First-principles data

r²SCAN+rVV10 run on otherwise Cl-covered Si(001)-2×1, band of the antisymmetric As-Cl stretch of Cl bonded to As (one mode per cell) at the reacting site after the step AsCl3(g) → AsCl2* + Cl* (at the two atoms of one dimer (bare Si and bare Si)), 2.4 nm² cell (remark: not checked against measurements; this method's intensities are noisy on Si and Ge, and weak ones by twofold or more; the product may have lower forms) finished: IR intensity per cell with the field normal to the surface = 1.3 km/mol
rev-vdW-DF2 run on amorphous SiO2 with 4.1 OH per nm², band of the Si-O stretch of O bonded to Hf and Si (mixed with the antisymmetric Hf-O stretch of O bonded to Hf and Si; Si-O stretch of OH bonded to Si; the lower in wavenumber of 2 such; one mode per cell) at the reacting site after the step O-H* + O-HfCl3* → (O)2HfCl2* + HCl (earlier: HfCl4 binds at O-H and loses Cl as HCl), 1.5 nm² cell (remark: not checked against measurements; one small patch, and a learned potential made the glass; the product may have lower forms) finished: IR intensity per cell with the field normal to the surface = 3.4 km/mol
PBEsol run on β-Si3N4(0001) covered with NH2 (6.0 nm⁻²) and NH (6.0 nm⁻²), band of the bend of NH bonded to two Si (mixed with the Si-N stretch of NH2 bonded to Si; the 3rd highest in wavenumber of 3 such; one mode per cell) at the reacting site after the step N-H* + SiMe2(NMe2)2 → N-SiMe2(NMe2)* + HNMe2, 1.5 nm² per periodic cell (remark: not checked against measurements; the product may have lower forms) finished: IR intensity per cell with the field normal to the surface = 4.6 km/mol
rev-vdW-DF2 run on Al2O3(0001) (α phase, bare surface), band of the antisymmetric C-H stretch of CH3 bonded to Si (the higher in wavenumber of 2 such; 3 modes per cell) at the reacting site after the step SiMe3(NMe2) → SiMe3* + NMe2*, 1.4 nm² per periodic cell (remark: not checked against measurements; the product may have lower forms) finished: IR intensity per cell with the field normal to the surface = 0.3 km/mol
r²SCAN+rVV10 run on hydroxylated (-111)-oriented monoclinic HfO2 surface with 2.3 × 10¹⁴ terminal and 2.3 × 10¹⁴ bridging OH per cm², band of the O-H stretch of hydrogen-bonded OH bonded to two Hf (the 3rd highest in wavenumber of 3 such; one mode per cell) at the reacting site after the step (O)2HfCl2* + H2O → (O)2HfCl(OH)* + HCl (earlier: HfCl4 binds at O-H and loses Cl as HCl, then the grafted group loses Cl as HCl to another O-H), 1.3 nm² per periodic cell (remark: not checked against measurements; the product may have lower forms) finished: IR intensity per cell with the field normal to the surface = 28 km/mol